Relaxed structures from a DFT study of P on Si's site next to S on C's site in SiC (P63mc)

They can include metastable forms and reference structures, such as a clean host or a free molecule. Learned potentials proposed many of the starting structures, and made any amorphous part.

A periodic cell (C199PSSi199, charge +3), relaxed in HSE06:
400
Lattice="15.3638 0 0 -7.6819 13.3055 0 0 0 20.1123" pbc="T T T"
Si 9.219 0 -0.001
Si 12.29 0 -0.001
Si 10.755 2.661 -0.001
Si -3.073 5.321 -0.002
Si 0 5.322 -0.002
Si 3.073 5.323 -0.001
Si 6.145 5.322 -0.002
Si 9.218 5.321 -0.002
Si 1.537 7.983 -0.001
Si 4.608 7.983 -0.001
Si 3.073 10.645 -0.001
C -0.002 0.001 1.882
C 3.073 0.002 1.881
C 6.147 0.001 1.882
C 9.218 0 1.886
C 12.291 0 1.886
C -1.537 2.661 1.886
C 1.534 2.662 1.882
C 4.611 2.662 1.882
C 7.682 2.661 1.886
C 10.755 2.661 1.886
C -3.073 5.321 1.885
C 0 5.321 1.886
C 3.073 5.322 1.886
C 6.146 5.321 1.886
C 9.218 5.321 1.885
C -1.536 7.98 1.882
C 1.536 7.983 1.885
C 4.609 7.983 1.885
C 7.681 7.98 1.882
C 10.755 7.981 1.882
C -3.071 10.643 1.881
C 0.002 10.646 1.883
C 3.073 10.645 1.886
C 6.143 10.646 1.883
C 9.216 10.643 1.881
Si -0.001 1.775 2.507
Si 3.073 1.782 2.495
Si 6.147 1.775 2.507
Si 9.219 1.774 2.51
Si 12.29 1.774 2.51
Si -1.537 4.435 2.51
Si 1.536 4.437 2.508
Si 4.609 4.437 2.508
Si 7.682 4.435 2.51
Si 10.755 4.434 2.51
Si -3.072 7.094 2.507
Si 0.001 7.095 2.508
Si 3.073 7.096 2.51
Si 6.144 7.095 2.508
Si 9.218 7.094 2.507
Si -4.609 9.753 2.494
Si -1.53 9.753 2.496
Si 1.538 9.757 2.508
Si 4.607 9.757 2.508
Si 7.675 9.753 2.496
Si -6.15 12.419 2.493
Si -3.069 12.419 2.493
Si 0.001 12.419 2.508
Si 3.073 12.419 2.511
Si 6.144 12.419 2.508
C 0.001 1.774 4.407
C 3.073 1.787 4.392
C 6.145 1.774 4.407
C 9.218 1.774 4.406
C 12.291 1.774 4.406
C -1.536 4.435 4.405
C 1.536 4.436 4.406
C 4.609 4.436 4.406
C 7.681 4.435 4.405
C 10.755 4.435 4.405
C -3.072 7.095 4.405
C 0.002 7.094 4.404
C 3.073 7.096 4.405
C 6.143 7.094 4.404
C 9.218 7.095 4.405
C -1.525 9.75 4.392
C 7.67 9.75 4.392
C -4.609 9.754 4.394
C 1.538 9.756 4.404
C 4.607 9.756 4.404
C -6.148 12.418 4.394
C -3.07 12.418 4.394
C -0.001 12.419 4.408
C 3.073 12.419 4.407
C 6.147 12.419 4.408
Si -0.003 0.003 5.015
Si 3.073 0.019 4.957
Si 6.148 0.003 5.015
Si 9.22 0.002 5.022
Si 12.289 0.002 5.022
Si 1.533 2.666 5.014
Si 4.612 2.666 5.014
Si 7.685 2.662 5.02
Si 10.755 2.661 5.022
Si 13.824 2.662 5.02
Si -0.001 5.321 5.02
Si 3.073 5.324 5.02
Si 6.146 5.321 5.02
Si 9.219 5.319 5.02
Si 12.29 5.319 5.02
Si -1.532 7.976 5.015
Si 1.538 7.982 5.02
Si 4.608 7.982 5.02
Si 7.677 7.976 5.015
Si 10.755 7.976 5.014
Si -3.055 10.631 4.966
Si 0.007 10.643 5.015
Si 3.073 10.644 5.02
Si 6.138 10.643 5.015
Si 9.2 10.631 4.967
C 0.006 0 6.926
C 3.073 0.017 6.871
C 6.139 0 6.926
C 9.216 0 6.914
C 12.293 0 6.914
C -1.535 2.66 6.913
C 1.54 2.661 6.917
C 4.606 2.661 6.917
C 7.681 2.66 6.913
C 10.755 2.661 6.912
C -3.072 5.321 6.912
C 0.002 5.321 6.912
C 3.073 5.324 6.912
C 6.143 5.321 6.912
C 9.218 5.321 6.912
C -4.609 7.982 6.915
C -1.533 7.981 6.909
C 1.537 7.983 6.911
C 4.608 7.983 6.911
C 7.678 7.981 6.909
C -3.054 10.632 6.88
C 0.002 10.642 6.91
C 3.073 10.643 6.91
C 6.143 10.642 6.91
C 9.199 10.632 6.88
Si -4.609 11.527 7.211
Si 1.539 0.896 7.507
Si 4.606 0.896 7.507
Si 7.687 0.892 7.538
Si 10.755 0.89 7.538
Si 13.822 0.892 7.538
Si 9.22 3.547 7.538
Si 12.289 3.547 7.538
Si -0.005 3.551 7.534
Si 3.073 3.56 7.536
Si 6.15 3.551 7.534
Si -1.535 6.202 7.534
Si 1.536 6.211 7.538
Si 4.609 6.211 7.538
Si 7.68 6.202 7.534
Si 10.755 6.2 7.538
Si -3.066 8.852 7.521
Si 0.006 8.866 7.535
Si 3.073 8.87 7.538
Si 6.139 8.866 7.535
Si 9.212 8.852 7.521
Si -1.519 11.529 7.522
Si 1.542 11.532 7.535
Si 4.603 11.532 7.535
Si 7.665 11.529 7.522
C 7.667 0.888 9.433
C 10.755 0.889 9.433
C 13.842 0.888 9.433
C -0.001 3.542 9.431
C 6.146 3.542 9.431
C 9.218 3.545 9.432
C 12.291 3.545 9.432
C 3.073 3.561 9.435
C -1.533 6.195 9.43
C 1.535 6.21 9.433
C 4.61 6.21 9.433
C 7.678 6.195 9.43
C 10.755 6.207 9.433
C -3.062 8.845 9.428
C 9.207 8.845 9.428
C 0.003 8.868 9.433
C 3.073 8.871 9.433
C 6.142 8.868 9.433
C -1.505 11.531 9.431
C 1.547 11.536 9.43
C 4.598 11.536 9.43
C 7.65 11.531 9.431
S -4.609 11.552 9.43
C 1.583 0.888 9.459
C 4.562 0.888 9.459
Si 9.222 0.002 10.059
Si 12.287 0.002 10.059
Si 1.533 2.723 10.075
Si 4.612 2.723 10.075
Si 7.687 2.665 10.061
Si 10.755 2.661 10.058
Si 13.822 2.665 10.061
Si 0.004 5.322 10.059
Si 3.073 5.342 10.061
Si 6.141 5.322 10.059
Si 9.218 5.315 10.059
Si 12.291 5.315 10.059
Si -1.506 7.946 10.061
Si 7.651 7.946 10.061
Si 1.544 7.981 10.059
Si 4.602 7.981 10.059
Si 10.755 7.962 10.069
Si 0.05 10.634 10.062
Si 3.073 10.642 10.058
Si 6.095 10.634 10.062
Si -1.515 13.299 10.08
Si 7.66 13.299 10.08
P 3.073 0.255 10.151
Si -2.817 10.497 10.164
Si 8.962 10.497 10.164
C 3.073 0.026 11.901
C 6.15 0.004 11.944
C 9.219 0.002 11.94
C 12.291 0.002 11.94
C 15.359 0.004 11.944
C -1.537 2.663 11.942
C 1.533 2.671 11.947
C 4.612 2.671 11.947
C 7.683 2.663 11.942
C 10.755 2.662 11.941
C -3.073 5.322 11.941
C -0.001 5.323 11.941
C 3.073 5.326 11.944
C 6.147 5.323 11.941
C 9.218 5.322 11.941
C -1.534 7.981 11.944
C 1.537 7.984 11.943
C 4.608 7.984 11.943
C 7.679 7.981 11.944
C 10.755 7.98 11.943
C 0.005 10.644 11.945
C 3.073 10.646 11.942
C 6.14 10.644 11.945
C -3.06 10.636 11.971
C 9.205 10.636 11.971
Si -0.01 1.787 12.583
Si 3.073 1.836 12.602
Si 6.155 1.787 12.583
Si 9.222 1.777 12.577
Si 12.288 1.777 12.577
Si -1.538 4.437 12.578
Si 7.683 4.437 12.578
Si 10.755 4.434 12.577
Si 1.534 4.454 12.585
Si 4.612 4.454 12.585
Si -3.069 7.087 12.581
Si 0.007 7.093 12.58
Si 3.073 7.1 12.58
Si 6.139 7.093 12.58
Si 9.214 7.087 12.581
Si -4.609 9.733 12.591
Si -1.501 9.737 12.611
Si 7.647 9.737 12.611
Si 1.546 9.754 12.581
Si 4.6 9.754 12.581
Si -6.18 12.421 12.581
Si -3.039 12.421 12.581
Si 0.015 12.417 12.583
Si 3.073 12.419 12.576
Si 6.13 12.417 12.583
C 0 1.776 14.463
C 3.073 1.774 14.466
C 6.146 1.776 14.463
C 9.218 1.775 14.463
C 12.291 1.775 14.463
C -1.536 4.436 14.464
C 1.537 4.438 14.467
C 4.609 4.438 14.467
C 7.681 4.436 14.464
C 10.755 4.436 14.463
C -3.072 7.097 14.464
C 0.001 7.096 14.465
C 3.073 7.098 14.465
C 6.144 7.096 14.465
C 9.217 7.097 14.464
C -4.609 9.757 14.463
C -1.532 9.756 14.478
C 1.537 9.758 14.466
C 4.608 9.758 14.466
C 7.677 9.756 14.478
C -6.139 12.423 14.451
C -3.08 12.423 14.451
C -0.001 12.419 14.464
C 3.073 12.419 14.463
C 6.146 12.419 14.464
Si 3.073 0.003 15.094
Si 6.15 0.005 15.089
Si 9.221 0.003 15.09
Si 12.288 0.003 15.09
Si 15.359 0.005 15.089
Si 1.53 2.668 15.094
Si 4.615 2.668 15.094
Si 7.686 2.664 15.09
Si 10.755 2.662 15.089
Si 13.823 2.664 15.09
Si -0.002 5.323 15.093
Si 3.073 5.326 15.094
Si 6.147 5.323 15.093
Si 9.219 5.32 15.09
Si 12.29 5.32 15.09
Si -1.534 7.976 15.097
Si 1.537 7.984 15.093
Si 4.608 7.984 15.093
Si 7.68 7.976 15.097
Si 10.755 7.977 15.093
Si -3.072 10.643 15.092
Si 0.008 10.646 15.098
Si 3.073 10.646 15.092
Si 6.138 10.646 15.098
Si 9.218 10.643 15.092
C 0.001 0 16.967
C 3.073 0.001 16.968
C 6.144 0 16.967
C 9.218 0 16.971
C 12.291 0 16.971
C -1.536 2.662 16.97
C 1.537 2.662 16.971
C 4.609 2.662 16.971
C 7.682 2.662 16.97
C 10.755 2.661 16.971
C -3.073 5.322 16.971
C 0 5.323 16.972
C 3.073 5.323 16.973
C 6.145 5.323 16.972
C 9.218 5.322 16.971
C -4.609 7.984 16.97
C -1.536 7.982 16.974
C 1.536 7.984 16.973
C 4.609 7.984 16.973
C 7.681 7.982 16.974
C -6.146 10.647 16.968
C -3.073 10.647 16.968
C 0.001 10.645 16.974
C 3.073 10.645 16.972
C 6.144 10.645 16.974
Si 1.535 0.889 17.6
Si 4.61 0.889 17.6
Si 7.684 0.888 17.6
Si 10.755 0.888 17.602
Si 13.826 0.888 17.6
Si -0.002 3.55 17.602
Si 6.147 3.55 17.602
Si 9.219 3.548 17.602
Si 12.29 3.548 17.602
Si 3.073 3.551 17.602
Si -1.537 6.207 17.603
Si 1.536 6.21 17.603
Si 4.609 6.21 17.603
Si 7.682 6.208 17.603
Si 10.755 6.207 17.601
Si -3.072 8.869 17.6
Si 0.001 8.87 17.603
Si 3.073 8.871 17.603
Si 6.144 8.87 17.603
Si 9.218 8.869 17.6
Si -4.609 11.532 17.6
Si -1.534 11.532 17.601
Si 1.538 11.533 17.603
Si 4.607 11.533 17.603
Si 7.68 11.532 17.601
C 1.536 0.887 19.488
C 4.609 0.887 19.488
C 7.682 0.887 19.489
C 10.755 0.887 19.491
C 13.827 0.887 19.489
C -0.001 3.548 19.49
C 3.073 3.548 19.491
C 6.146 3.548 19.49
C 9.218 3.548 19.491
C 12.291 3.548 19.491
C -1.537 6.208 19.491
C 1.536 6.209 19.492
C 4.609 6.209 19.492
C 7.682 6.208 19.491
C 10.755 6.208 19.49
C -3.073 8.87 19.489
C 0 8.871 19.492
C 3.073 8.871 19.492
C 6.145 8.871 19.492
C 9.218 8.87 19.489
C -4.609 11.532 19.488
C -1.536 11.532 19.489
C 1.537 11.533 19.491
C 4.608 11.533 19.491
C 7.681 11.532 19.489
Si -0.002 0.001 20.106
Si 3.073 0.001 20.104
Si 6.147 0.001 20.106
Si -1.537 2.661 20.11
Si 1.535 2.663 20.107
Si 4.61 2.663 20.107
Si 7.682 2.661 20.11
Si -4.609 7.981 20.106
Si -1.536 7.982 20.108
Si 7.681 7.982 20.108
Si -3.072 10.644 20.105
Si 0.002 10.645 20.108
Si 6.143 10.645 20.108
Si 9.217 10.644 20.105

A periodic cell (C199PSSi199, charge +2, net moment 1 μB), relaxed in HSE06:
400
Lattice="15.3638 0 0 -7.6819 13.3055 0 0 0 20.1123" pbc="T T T"
Si 9.219 0.001 -0.002
Si 12.29 0.001 -0.002
Si -1.537 2.662 -0.001
Si 7.683 2.662 -0.001
Si 10.755 2.661 -0.001
Si -3.073 5.322 -0.001
Si 0 5.323 -0.001
Si 3.073 5.323 -0.001
Si 6.146 5.323 -0.001
Si 9.218 5.322 -0.001
Si 1.537 7.984 -0.001
Si 4.609 7.984 -0.001
Si 3.073 10.645 -0.001
C -0.002 0.001 1.882
C 3.073 0.001 1.882
C 6.147 0.001 1.882
C 9.218 0 1.886
C 12.291 0 1.886
C -1.537 2.661 1.886
C 1.535 2.662 1.883
C 4.611 2.662 1.883
C 7.682 2.661 1.886
C 10.755 2.661 1.886
C -3.073 5.321 1.885
C 0 5.322 1.886
C 3.073 5.322 1.886
C 6.146 5.322 1.886
C 9.218 5.321 1.885
C -1.536 7.981 1.882
C 1.536 7.983 1.885
C 4.609 7.983 1.885
C 7.681 7.981 1.882
C 10.755 7.981 1.882
C -3.071 10.643 1.881
C 0.002 10.645 1.882
C 3.073 10.645 1.885
C 6.143 10.645 1.882
C 9.217 10.643 1.881
Si -0.001 1.775 2.509
Si 3.073 1.78 2.5
Si 6.146 1.775 2.509
Si 9.219 1.774 2.512
Si 12.29 1.774 2.512
Si -1.537 4.435 2.511
Si 1.536 4.436 2.51
Si 4.609 4.436 2.51
Si 7.682 4.435 2.511
Si 10.755 4.434 2.512
Si -3.072 7.094 2.508
Si 0.001 7.095 2.509
Si 3.073 7.097 2.51
Si 6.144 7.095 2.509
Si 9.218 7.094 2.508
Si -4.609 9.753 2.498
Si -1.531 9.754 2.499
Si 1.538 9.757 2.509
Si 4.607 9.757 2.509
Si 7.676 9.754 2.499
Si -6.149 12.419 2.498
Si -3.07 12.419 2.498
Si 0.001 12.419 2.509
Si 3.073 12.419 2.511
Si 6.144 12.419 2.509
C 0.001 1.774 4.406
C 3.073 1.784 4.394
C 6.145 1.774 4.406
C 9.218 1.774 4.406
C 12.291 1.774 4.406
C -1.536 4.434 4.406
C 1.537 4.435 4.405
C 4.609 4.435 4.405
C 7.681 4.434 4.406
C 10.755 4.434 4.406
C -3.072 7.095 4.405
C 0.002 7.094 4.403
C 3.073 7.096 4.404
C 6.143 7.094 4.403
C 9.218 7.095 4.405
C -1.526 9.75 4.392
C 7.671 9.75 4.392
C -4.609 9.754 4.395
C 1.538 9.756 4.403
C 4.607 9.756 4.403
C -6.148 12.418 4.396
C -3.071 12.418 4.396
C 0 12.418 4.406
C 3.073 12.418 4.406
C 6.146 12.418 4.406
Si 3.073 0.015 4.974
Si 6.148 0.001 5.017
Si 9.22 0.001 5.023
Si 12.29 0.001 5.023
Si 15.361 0.001 5.017
Si -1.538 2.662 5.023
Si 1.534 2.665 5.019
Si 4.611 2.665 5.019
Si 7.683 2.662 5.023
Si 10.755 2.661 5.024
Si 0 5.321 5.022
Si 3.073 5.324 5.021
Si 6.145 5.321 5.022
Si 9.218 5.319 5.023
Si 12.291 5.319 5.023
Si -1.532 7.977 5.017
Si 1.538 7.982 5.021
Si 4.608 7.982 5.021
Si 7.678 7.977 5.017
Si 10.755 7.977 5.017
Si -3.057 10.632 4.977
Si 0.006 10.642 5.017
Si 3.073 10.644 5.021
Si 6.139 10.642 5.017
Si 9.202 10.632 4.977
C 3.073 0.011 6.88
C 9.217 0 6.914
C 12.292 0 6.914
C -1.535 2.66 6.913
C 1.539 2.66 6.915
C 4.606 2.66 6.915
C 7.68 2.66 6.913
C 10.755 2.66 6.912
C -3.072 5.32 6.912
C 0.003 5.321 6.911
C 3.073 5.324 6.909
C 6.142 5.321 6.911
C 9.217 5.32 6.912
C -1.532 7.979 6.909
C 1.538 7.982 6.911
C 4.608 7.982 6.911
C 7.677 7.979 6.909
C 10.755 7.981 6.915
C -3.054 10.63 6.88
C 0.002 10.641 6.909
C 3.073 10.643 6.911
C 6.143 10.641 6.909
C 9.199 10.63 6.88
C -7.678 13.304 6.92
C -1.54 13.304 6.92
Si -4.609 11.519 7.271
Si 1.538 0.891 7.516
Si 4.608 0.891 7.516
Si 7.685 0.89 7.539
Si 10.755 0.888 7.54
Si 13.824 0.89 7.539
Si 9.219 3.546 7.54
Si 12.29 3.546 7.54
Si -0.002 3.551 7.54
Si 3.073 3.559 7.537
Si 6.148 3.551 7.54
Si -1.534 6.202 7.537
Si 1.537 6.21 7.539
Si 4.608 6.21 7.539
Si 7.679 6.202 7.537
Si 10.755 6.2 7.539
Si -3.066 8.852 7.526
Si 0.005 8.865 7.537
Si 3.073 8.87 7.539
Si 6.14 8.865 7.537
Si 9.211 8.852 7.526
Si -1.523 11.528 7.526
Si 1.541 11.531 7.537
Si 4.605 11.531 7.537
Si 7.668 11.528 7.526
C 1.542 0.91 9.444
C 4.603 0.91 9.444
C 7.668 0.887 9.433
C 10.755 0.887 9.433
C 13.841 0.887 9.433
C 9.218 3.543 9.433
C 12.291 3.543 9.433
C -0.004 3.556 9.434
C 3.073 3.568 9.43
C 6.15 3.556 9.434
C -1.533 6.195 9.431
C 1.535 6.212 9.433
C 4.61 6.212 9.433
C 7.678 6.195 9.431
C 10.755 6.202 9.433
C -3.056 8.832 9.429
C 9.201 8.832 9.429
C 0.004 8.866 9.433
C 3.073 8.872 9.433
C 6.141 8.866 9.433
C -1.509 11.524 9.431
C 1.545 11.534 9.431
C 4.601 11.534 9.431
C 7.654 11.524 9.431
S -4.609 11.564 9.445
Si 9.219 0.002 10.057
Si 12.29 0.002 10.057
Si -1.537 2.665 10.059
Si 1.534 2.718 10.076
Si 4.611 2.718 10.076
Si 7.682 2.665 10.059
Si 10.755 2.66 10.057
Si 0.002 5.325 10.059
Si 3.073 5.34 10.059
Si 6.143 5.325 10.059
Si 9.217 5.313 10.057
Si 12.292 5.313 10.057
Si -1.509 7.947 10.06
Si 7.654 7.947 10.06
Si 1.543 7.981 10.059
Si 4.603 7.981 10.059
Si 10.755 7.96 10.065
Si -2.858 10.506 10.142
Si 9.004 10.506 10.142
Si 0.041 10.634 10.061
Si 3.073 10.643 10.058
Si 6.105 10.634 10.061
Si -1.524 13.297 10.072
Si 7.669 13.297 10.072
P 3.073 0.516 10.246
C 0 0.003 11.943
C 6.146 0.003 11.943
C 9.218 0.001 11.941
C 12.292 0.001 11.941
C -1.538 2.662 11.942
C 7.683 2.662 11.942
C 10.755 2.661 11.941
C -3.073 5.32 11.941
C -0.001 5.326 11.943
C 3.073 5.327 11.945
C 6.147 5.326 11.943
C 9.218 5.32 11.941
C -1.533 7.979 11.944
C 1.537 7.985 11.944
C 4.608 7.985 11.944
C 7.678 7.979 11.944
C 10.755 7.978 11.942
C 0.005 10.643 11.944
C 3.073 10.646 11.942
C 6.141 10.643 11.944
C 3.073 0.025 11.952
C 1.527 2.677 11.954
C 4.619 2.677 11.955
C -3.058 10.631 11.965
C 9.203 10.631 11.965
Si -0.007 1.786 12.582
Si 3.073 1.832 12.6
Si 6.152 1.786 12.582
Si 9.22 1.776 12.575
Si 12.289 1.776 12.575
Si -1.536 4.436 12.576
Si 7.682 4.436 12.576
Si 10.755 4.433 12.574
Si 1.532 4.452 12.584
Si 4.613 4.452 12.584
Si -3.069 7.088 12.578
Si 0.006 7.094 12.579
Si 3.073 7.1 12.578
Si 6.14 7.094 12.579
Si 9.214 7.088 12.578
Si -4.609 9.736 12.584
Si -1.508 9.739 12.603
Si 7.653 9.739 12.603
Si 1.544 9.756 12.579
Si 4.602 9.756 12.579
Si -6.169 12.416 12.577
Si -3.05 12.416 12.577
Si 0.009 12.417 12.578
Si 3.073 12.419 12.574
Si 6.136 12.418 12.578
C 0 1.776 14.466
C 3.073 1.786 14.475
C 6.145 1.776 14.466
C 9.218 1.775 14.463
C 12.291 1.775 14.463
C -1.536 4.437 14.464
C 1.536 4.441 14.469
C 4.609 4.441 14.469
C 7.681 4.437 14.464
C 10.755 4.436 14.463
C -3.072 7.097 14.464
C 0.001 7.098 14.466
C 3.073 7.099 14.466
C 6.145 7.098 14.466
C 9.217 7.097 14.464
C -4.609 9.757 14.462
C -1.533 9.756 14.476
C 1.537 9.759 14.466
C 4.608 9.759 14.466
C 7.678 9.756 14.476
C -6.14 12.423 14.454
C -3.078 12.423 14.454
C -0.001 12.419 14.463
C 3.073 12.42 14.462
C 6.146 12.419 14.463
Si -0.003 0.004 15.088
Si 3.073 0.009 15.09
Si 6.148 0.004 15.088
Si 9.22 0.003 15.088
Si 12.289 0.003 15.088
Si -1.539 2.664 15.089
Si 1.532 2.67 15.095
Si 4.613 2.67 15.095
Si 7.684 2.664 15.089
Si 10.755 2.662 15.087
Si -3.073 5.321 15.088
Si -0.002 5.325 15.092
Si 3.073 5.328 15.093
Si 6.147 5.325 15.092
Si 9.219 5.321 15.088
Si -1.535 7.979 15.094
Si 1.537 7.985 15.091
Si 4.608 7.985 15.091
Si 7.68 7.979 15.094
Si 10.755 7.979 15.09
Si -6.146 10.645 15.089
Si -3.073 10.645 15.089
Si 0.006 10.646 15.094
Si 3.073 10.647 15.09
Si 6.14 10.646 15.094
C 0.001 0 16.968
C 3.073 0.002 16.968
C 6.144 0 16.968
C 9.218 0.001 16.97
C 12.291 0.001 16.97
C -1.537 2.662 16.971
C 1.535 2.664 16.974
C 4.61 2.664 16.974
C 7.682 2.662 16.971
C 10.755 2.662 16.97
C -3.073 5.323 16.971
C -0.001 5.324 16.973
C 3.073 5.325 16.974
C 6.146 5.324 16.973
C 9.218 5.323 16.971
C -4.609 7.984 16.97
C -1.536 7.983 16.974
C 1.536 7.985 16.973
C 4.609 7.985 16.973
C 7.682 7.983 16.974
C -6.145 10.647 16.968
C -3.073 10.647 16.968
C 0.001 10.646 16.973
C 3.073 10.646 16.972
C 6.144 10.646 16.973
Si 1.535 0.89 17.6
Si 4.61 0.89 17.6
Si 7.683 0.889 17.599
Si 10.755 0.889 17.6
Si 13.826 0.889 17.599
Si 9.219 3.549 17.601
Si 12.29 3.549 17.601
Si -0.002 3.55 17.602
Si 3.073 3.551 17.603
Si 6.148 3.55 17.602
Si -1.537 6.209 17.602
Si 1.536 6.211 17.603
Si 4.609 6.211 17.603
Si 7.683 6.209 17.602
Si 10.755 6.208 17.6
Si -3.073 8.87 17.599
Si 0.001 8.871 17.602
Si 3.073 8.872 17.602
Si 6.144 8.871 17.602
Si 9.218 8.87 17.599
Si -4.609 11.533 17.599
Si -1.535 11.533 17.6
Si 1.538 11.533 17.602
Si 4.608 11.533 17.602
Si 7.681 11.533 17.6
C 1.536 0.888 19.489
C 4.609 0.888 19.489
C 7.682 0.888 19.489
C 10.755 0.888 19.491
C 13.827 0.888 19.489
C -0.001 3.549 19.491
C 3.073 3.549 19.492
C 6.147 3.549 19.491
C 9.219 3.548 19.491
C 12.291 3.548 19.491
C -1.537 6.209 19.491
C 1.536 6.21 19.492
C 4.609 6.21 19.492
C 7.682 6.209 19.491
C 10.755 6.209 19.49
C -3.073 8.871 19.489
C 0 8.871 19.491
C 3.073 8.871 19.492
C 6.145 8.871 19.491
C 9.218 8.871 19.489
C -4.609 11.532 19.488
C -1.536 11.532 19.489
C 1.537 11.533 19.491
C 4.608 11.533 19.491
C 7.682 11.532 19.489
Si -0.002 0.001 20.108
Si 3.073 0.001 20.106
Si 6.147 0.001 20.108
Si 1.535 2.663 20.109
Si 4.61 2.663 20.109
Si -4.609 7.982 20.107
Si -1.536 7.982 20.108
Si 7.681 7.982 20.108
Si -6.146 10.644 20.106
Si -3.072 10.644 20.106
Si 0.001 10.645 20.108
Si 6.144 10.645 20.108
